Formula, Space group, System, Method, Result
orthorhombic Lu₆NiIn₂, Immm, nonmagnetic calculation, DFT-r2SCAN, theoretical density 9.72 g/cm³; cohesive energy per atom 4.31 eV atom⁻¹; electronic density of states at the Fermi level N(E_F) 0.833 per eV per atom
monoclinic Li₅YS₄, P2₁/m, -, DFT-r2SCAN, theoretical density 2.30 g/cm³; ΔE vs. competing phases 27 meV/atom; cohesive energy per atom 4.11 eV atom⁻¹